Relaxed structures from a DFT study of the reaction W(CH3)6* → W(CH3)5* + CH3* on Si-terminated tetragonal WSi2(112) precovered with 4.8 CH3 per nm²

They can include metastable forms and reference structures, such as a clean host or a free molecule. Learned potentials proposed many of the starting structures, and made any amorphous part.

A slab (C6H18Si60W24), relaxed in rev-vdW-DF2 with the first 48 atoms held:
108
Lattice="12.8777 0 0 -3.2607 9.6582 0 0 0 30" pbc="T T F"
Si 3.079 3.092 6
Si 9.518 3.092 6
Si -0.154 6.311 6
Si 6.285 6.311 6
Si 3.051 9.531 6
Si 9.49 9.531 6
Si 5.51 2.3 6.67
Si 11.949 2.3 6.67
Si 2.276 5.519 6.67
Si 8.715 5.519 6.67
Si -0.957 8.739 6.67
Si 5.482 8.739 6.67
W 1.479 1.485 7.321
W 7.918 1.485 7.321
W 4.685 4.705 7.321
W 11.124 4.705 7.321
W 1.451 7.924 7.321
W 7.89 7.924 7.321
Si 3.887 0.671 7.973
Si 10.326 0.671 7.973
Si 0.654 3.89 7.973
Si 7.093 3.89 7.973
Si 3.86 7.109 7.973
Si 10.299 7.109 7.973
Si 3.085 3.098 8.643
Si 9.524 3.098 8.643
Si -0.148 6.317 8.643
Si 6.29 6.317 8.643
Si 3.057 9.537 8.643
Si 9.496 9.537 8.643
W 5.493 2.283 9.294
W 11.932 2.283 9.294
W 2.26 5.503 9.294
W 8.699 5.503 9.294
W -0.973 8.722 9.294
W 5.465 8.722 9.294
Si 1.462 1.468 9.946
Si 7.901 1.468 9.946
Si 4.668 4.688 9.946
Si 11.107 4.688 9.946
Si 1.435 7.907 9.946
Si 7.874 7.907 9.946
Si 3.893 0.676 10.616
Si 10.332 0.676 10.616
Si 0.66 3.896 10.616
Si 7.099 3.896 10.616
Si 3.866 7.115 10.616
Si 10.304 7.115 10.616
W 6.28 6.3 11.235
W 9.512 9.552 11.244
W 3.089 3.099 11.262
W 9.517 3.101 11.254
W -0.146 6.321 11.259
W 3.055 9.54 11.25
Si 5.505 2.313 11.876
Si 11.951 2.299 11.877
Si 2.287 5.517 11.893
Si 8.679 5.544 11.883
Si -0.959 8.74 11.879
Si 5.509 8.706 11.885
Si 1.455 1.467 12.794
Si 7.907 1.452 12.75
Si 4.705 4.738 12.777
Si 11.089 4.677 12.782
Si 1.426 7.9 12.792
Si 7.756 7.784 13.045
W 10.351 0.683 13.128
W 0.663 3.914 13.135
W 3.88 7.144 13.142
W 10.312 7.127 13.132
W 3.912 0.693 13.166
W 7.14 3.918 13.185
Si 9.438 9.483 13.824
Si 9.515 3.034 13.852
Si 3.032 3.105 13.854
Si -0.198 6.28 13.863
Si 3.036 9.486 13.85
Si 5.585 2.289 14.335
Si 6.14 6.183 14.312
Si 11.982 2.355 14.501
Si 8.867 5.484 14.497
Si 2.251 5.626 14.515
Si -0.949 8.788 14.5
Si 5.5 8.807 14.485
C 5.864 5.876 16.197
C 11.994 2.315 16.404
H 5.96 4.801 16.409
C 9.11 5.448 16.388
C 2.156 5.551 16.42
C -0.941 8.795 16.402
C 5.472 9.089 16.371
H 8.529 0.502 16.535
H 4.859 6.213 16.481
H 10.177 5.238 16.572
H 1.242 5.03 16.741
H 2.092 0.153 16.763
H 11.255 1.606 16.805
H 0.121 2.025 16.751
H -1.099 3.321 16.797
H 3.027 5.016 16.825
H 6.591 6.418 16.818
H 8.888 6.437 16.818
H 2.155 6.572 16.835
H -1.675 8.087 16.817
H 0.065 8.527 16.763
H 6.46 8.863 16.803
H 8.498 4.685 16.888
H 4.706 8.494 16.887
